With MACE-MPA-0 (machine-learned potential), we obtain for neutral Al_Y in CsCl-type YAl (in the aluminum-rich limit, using a cell of 32 atoms) a formation energy of 0.31 eV.
With r2SCAN, we obtain for a (101) slab of YbCuSb2 (space group P4/nmm, tetragonal) (11.7 Å slab) (remark: doubtful) a density of states within about 0.2 eV of the Fermi energy of 1.411 states/eV per atom.
With PBEsol, we obtain for Ta2Mn3Si (space group P63/mmc, hexagonal) a v_t (polycrystal) of 3.224 km s⁻¹ and a Debye temperature derived from elastic moduli of 456.2 K.
With r2SCAN, we obtain for a neutral La vacancy (next to 3 S and 3 Te) in La8GeTe4S3 (space group R-3m) (32-atom cell) a density of states within about 0.4 eV of the Fermi energy of 0.434 states/eV per atom.
Calculations on neutral Nb_Zn in NbRh2Zn (space group I4/mmm, tetragonal) (32-atom simulation cell) with r2SCAN yield a density of states within about 0.4 eV of the Fermi energy of 0.432 states/eV per atom.
Calculations on Ag_Pb (site 1 of 2) in Pb2ZrNbO6 (space group R3m, rhombohedral) (1 of 8 replaced) with r2SCAN (remark: doubtful) yield an energy of substitution of -0.05 eV.
With HSE06, we obtain for a (001) slab of Pb5Se4Te (space group I4/mmm, tetragonal) (15.4 Å slab) an E_vac − E_CBM of 3.74 eV.
Calculations on the (100) surface of La3Ni2Ge2 (space group Immm) (4.3 Å film) with HSE06 yield a vacuum work function of 3.20 eV.
Calculations on Ag2GaBS4 (space group I-4) with PBEsol (remark: without LO-TO splitting) yield a highest phonon wavenumber at q = 0 (without LO–TO splitting) of 613 cm^-1.
Calculations on Al2S3 (space group Cmc21, orthorhombic) with LDA yield a cell volume per atom of 18.8 Å³ per atom.
Calculations on a (100) slab of K2MgGeS4 (space group I-42m, tetragonal) (3.8 Å slab) with PBEsol yield a calculated band gap E_g of 2.74 eV.
Calculations on MgRh2Al (space group P4/mmm) with PBEsol (remark: without LO-TO splitting) yield a highest phonon wavenumber at q = 0 (without LO–TO splitting) of 371 cm^-1.
With PBEsol, we obtain for Bi2S2Se (space group Immm, orthorhombic) a bulk modulus B of 39 GPa.
Calculations on neutral V_As in K3BiAs6Se12 (space group P-3, trigonal) (44-atom simulation cell) with r2SCAN yield a mean outward displacement of first-shell atoms from the defect site of -0.373 Å and a maximum atomic displacement in the host lattice of 1.616 Å.
With PBEsol, we obtain for Cd_Ti in C15 TiCr2 (1 of 8 replaced) a density of states within about 0.4 eV of the Fermi energy of 0.854 states/eV per atom.
Calculations on a (001) slab of NiSb2 (space group Pa-3, cubic) (12.4 Å slab) with HSE12s yield a vacuum work function of 4.00 eV.
Calculations on a (11-20) slab of YbAgBi (space group P63mc, hexagonal) (9.6 Å slab) with r2SCAN (remark: doubtful: the average over energy may be far from the value at the Fermi level itself, and can even change the other way) yield a density of states within about 0.2 eV of the Fermi energy of 2.832 states/eV per atom.
With WC, we obtain for Sc4CoNi3 (space group P4/mmm, tetragonal) (remark: doubtful: it includes the strain energy of another functional's geometry) a formation energy per atom of -0.47 eV atom⁻¹.
With r2SCAN, we obtain for a (100) slab of Co3Ga (space group I4/mmm, tetragonal) (3.6 Å slab) a density of states within about 0.2 eV of the Fermi energy of 0.875 states/eV per atom, a spin polarization near the Fermi level of -53.54 % and a largest local magnetic moment (spin contribution) of 1.915 μ_B.
Calculations on the (110) surface of Ba2Sr6Ca (space group C2/m) (10.8 Å film) with HSE06 yield a density of states within about 0.2 eV of the Fermi energy of 1.191 states/eV per atom.
With BEEF-vdW, we obtain for Ti5Mn4Ru (space group P4/mmm, tetragonal) a magnetic moment per atom of 0.09 μ_B/atom.
With optB88-vdW, we obtain for a (10-10) slab of Mg3Y3Ir2Au (space group P-62m, hexagonal) (19.1 Å slab) a density of states within about 0.2 eV of the Fermi energy of 0.606 states/eV per atom.
With PBEsol, we obtain for the (100) surface of ThAsS (space group P4/nmm) (6.0 Å film) a density of states within about 0.2 eV of the Fermi energy of 0.388 states/eV per atom.
Calculations on a (110) slab of TiVCoAl (space group F-43m, cubic) (10.5 Å slab) with MACE-MPA-0+D3(BJ) (machine-learned potential) yield a surface energy σ of 2.87 J/m².
With r2SCAN, we obtain for a (100) slab of AgAs2 (space group P21/c, monoclinic) (11.7 Å slab) (remark: doubtful: it includes the strain energy of another functional's geometry) a surface energy σ of 0.29 J/m².
With DD-RSH-CAM, we obtain for B_Al (site 1 of 3) in In3Ga2Al3As8 (space group Cm, monoclinic) (1 of 9 replaced) a calculated largest energy gap near the Fermi level of 1.329 eV and a calculated energy gap between occupied and unoccupied states of 1.329 eV.
Calculations on Sn_Sb in Zr5Sb3As (space group P63/mcm, hexagonal) (1 of 12 replaced) with r2SCAN yield a length of lattice vector a of 8.637 Å, a c lattice constant of 5.939 Å, an avg. dopant–NN distance (13 neighbors) of 3.222 Å and a per-atom volume change ΔV/V_0 of 0.023 %.
With PBEsol, we obtain for neutral V_Te (next to 1 Ca, 2 Pb and 3 Sr) in Sr2CaPbTe4 (space group P2/m, monoclinic) (32-atom simulation cell) a calculated energy gap between occupied and unoccupied states of 0.824 eV.
With PBEsol, we obtain for CoAu2CuSn4 (space group P3m1) a C33 of 162.3 GPa, a C44 of 54.75 GPa, a Poisson's ratio (Voigt–Reuss–Hill average) of 0.344, a longitudinal sound velocity v_l (polycrystalline) of 3.817 km s⁻¹, a v_t (polycrystal) of 1.859 km s⁻¹ and a Debye temperature derived from elastic moduli of 230.3 K.
With r2SCAN, we obtain for neutral Sr_Mg in SrMg2Ag2Sn2 (space group R-3m, rhombohedral) (28-atom simulation cell, with respect to the elemental phases) (remark: doubtful: this method may have relaxed the cell to another structure than the given one) a formation energy of 0.38 eV.
With PBEsol, we obtain for a (110) slab of PuTe (space group Fm-3m, cubic) (8.7 Å slab) an average nearest-neighbour interatomic distance of 3.065 Å, a distance between the top and bottom atomic planes of the slab of 6.957 Å and a smallest interatomic separation of 3.031 Å.
With r2SCAN, we obtain for a (100) slab of Nb2Fe (space group I4/mmm, tetragonal) (6.2 Å slab) a magnetic moment per atom of 0.67 μ_B/atom.